Q: What does HSE06 give for GeSi2N4 [R3m, #160]?
A: The theoretical VBM–CBM gap is 3.81 eV.